## Al₅Ga₃PAs₇ (space group R3m, rhombohedral), under 3 GPa
MVS results
effective mass of electrons: 0.33 m_0

## C₂₂H₁₅I₂O₆P (space group P1, triclinic)
MGGAC results
effective mass of electrons: 4.08 m_0

## LiCsTeBr₄Cl₂ (space group C2, monoclinic), under 4 GPa
r²SCAN results
effective mass of electrons: 0.89 m_0

## C₇H₆P₂ (space group P2₁, monoclinic)
TASK results
remark: doubtful
effective mass of electrons: 3.74 m_0

## B5P2AsSb2 (space group R3m), R3m order with 12% unlike pairs
PBEsol results
remark: doubtful: the gap is so narrow that the bands may be inverted
effective mass of electrons: 0.35 m_0

## Ta₂AlScO₈ (space group I4̄, tetragonal)
r²SCAN results
remark: doubtful
effective mass of electrons: 1.42 m_0

## TaNaO₃ (space group Cmmm, orthorhombic)
PBEsol results
effective mass of electrons: 0.48 m_0

## C₁₈H₁₆N₂O₄ (space group P1̄, triclinic), -1% isotropic strain within the (100) plane
r2SCAN+D3(BJ) results
remark: doubtful
effective mass of electrons: 3.00 m_0

## C₂H₄O₂SSe (space group Pc, monoclinic), -2% strain applied along the [010] axis
r2SCAN+D3(BJ) results
effective mass of electrons: 1.03 m_0

## AgNa₂KO₂ (space group I4/mmm, tetragonal)
PBEsol results
effective mass of electrons: 0.88 m_0

## delafossite CuLaO₂ (space group R3̄m, rhombohedral), +3% isotropic strain within the (112̄0) plane
PBEsol results
effective mass of electrons: 0.82 m_0

## scheelite-type SrMoO4 (space group I41/a)
r2SCAN+rVV10 results
effective mass of electrons: 2.50 m_0

## chalcopyrite MgSiP₂ (space group I4̄2d, tetragonal)
r²SCAN results
effective mass of electrons: 0.35 m_0

## Na₂O₈IBr (space group I4̄m2, tetragonal)
r²SCAN results
effective mass of electrons: 0.69 m_0

## Nb₂BaO₆ (space group Pmma, orthorhombic), +0.8% isotropic strain within the (010) plane
EV93 results
remark: doubtful: the result may have an error that comes from the set-up or the analysis
effective mass of electrons: 0.68 m_0

## Sn₂SrBa₂O₇ (space group I4/mmm, tetragonal), under 10 GPa
MS-PBEl results
effective mass of electrons: 0.38 m_0

## NiInLi₂F₈ (space group Cmmm, orthorhombic), under 6 GPa
PBEsol results
remark: doubtful
effective mass of electrons: 2.87 m_0

## Kr (space group Fm3̄m, cubic)
LDA results
effective mass of electrons: 0.51 m_0
expt.: Kr (solid, Fm-3m): electron mass = 0.5 m_e (from Wannier series of methyl iodide impurity, impurity absorption spectra)

## Na₂SeS (space group P6₃mc, hexagonal), +1.6% isotropic strain within the (101̄0) plane
LMBJ results
effective mass of electrons: 0.61 m_0

## Mo₂PbSrO₈ (space group I4̄, tetragonal), constrained to the CaPbMo₂O₈ lattice
HSE06 results
effective mass of electrons: 1.52 m_0

## TlHF₂ (space group P6₃/mmc, hexagonal)
r²SCAN results
effective mass of electrons: 0.58 m_0

## BTe₃O₃F₁₅ (space group P6₃/m, hexagonal), -3% isotropic strain within the (0001) plane
r2SCAN+D3(BJ) results
effective mass of electrons: 1.06 m_0

## CaSnC2O6 (space group R-3), +3% biaxial strain in the (0001) plane, other dimensions held
SCAN results
remark: doubtful
effective mass of electrons: 1.32 m_0

## AsCl₅ (space group C2/m, monoclinic)
rev-vdW-DF2 results
effective mass of electrons: 0.46 m_0